Computed values

hexagonal CrRh5 intermetallic in P-62m, (10-10) surface plane, film thickness 8.0 Å; PBEsol; vacuum work function 4.64 eV
rhombohedral HgGe2S2 in R-3m, (11-20) surface plane, film thickness 7.1 Å; SCAN+rVV10; vacuum work function 4.47 eV
monoclinic Sr2O5I in C2, (100) surface plane, film thickness 9.1 Å; PBEsol; vacuum work function 3.98 eV
GaB2As2Sb in Imm2, (100) surface, 5.3 Å film; r²SCAN; vacuum work function 5.09 eV
CaLa2P in R-3m, (11-20) surface, 4.0 Å film; vdW-DF-C09; vacuum work function 1.39 eV
monoclinic magnesium hafnium nitride MgHf5N6 in C2/m, (010) surface plane, film thickness 14.2 Å; vdW-DF2; vacuum work function 3.36 eV
cubic iridium aluminum boride Ir6Al2B in Fm-3m, (111) surface plane, film thickness 18.1 Å; vdW-DF-cx; vacuum work function 5.13 eV
epsilon-Ti2N in P4_2/mnm, (110) surface plane, film thickness 10.4 Å; BEEF-vdW; vacuum work function 3.71 eV
trigonal SrLa2 intermetallic in P-3m1, (10-11) surface plane, film thickness 15.5 Å; HSE06; vacuum work function 2.64 eV
trigonal lanthanum silver antimonide LaAg3Sb2 in P-3m1, (10-10) surface plane, film thickness 16.0 Å; r2SCAN+D3(BJ) (remark: doubtful); vacuum work function 4.22 eV
cubic Ba6Sr2Pd intermetallic in Fm-3m, (111) surface plane, film thickness 14.4 Å; PBEsol; vacuum work function 2.44 eV
monoclinic chromium cobalt telluride Cr3CoTe8 in C2/m, nanosheet, thickness 1 layer; HSE06; vacuum work function 5.71 eV
rhombohedral scandium zirconium nitride Sc2ZrN2 in R-3m, (11-20) surface plane, film thickness 11.2 Å; HSE06; vacuum work function 3.06 eV
orthorhombic Cu2SiTe3 in Fdd2, (010) surface plane, film thickness 18.7 Å; r²SCAN (remark: doubtful); vacuum work function 4.91 eV
Sr2AgGa in Amm2, (010) surface, 6.8 Å film; BLYP; vacuum work function 1.68 eV
monoclinic magnesium silver fluoride MgAgF4 in P2_1/c, (001) surface plane, film thickness 10.8 Å; HSE06; vacuum work function 7.36 eV
Sc2Bi2Sb2Te9, neutral antisite antimony on the tellurium sublattice (site 8 of 9) in a sheet, 30-atom supercell; LDA (remark: doubtful); vacuum work function 5.45 eV
rhombohedral Ni4Zn intermetallic in R-3m, (10-11) surface plane, film thickness 8.6 Å; PBEsol; vacuum work function 4.73 eV
monoclinic Ag2Zn8Ga intermetallic in C2/m, (100) surface plane, film thickness 6.7 Å; PBEsol; vacuum work function 4.46 eV
ZnAl3 intermetallic, (110) surface slab, film thickness ~8 Å, {100}-oriented with respect to the parent cubic axes, Cd in place of the outermost Al; r²SCAN; vacuum work function 4.25 eV
MoPt4 in I4/m, (100) surface, 6.2 Å film; r²SCAN; vacuum work function 5.27 eV
AgBrCl, neutral chlorine vacancy in a sheet, 36-atom supercell; PBEsol (remark: doubtful); vacuum work function 6.18 eV
Pd5Sn in C2/m, (100) surface, 8.3 Å film; r²SCAN; vacuum work function 4.65 eV
orthorhombic Ba2Au2Sn intermetallic in Immm, (100) surface plane, film thickness 7.1 Å; LDA; vacuum work function 2.59 eV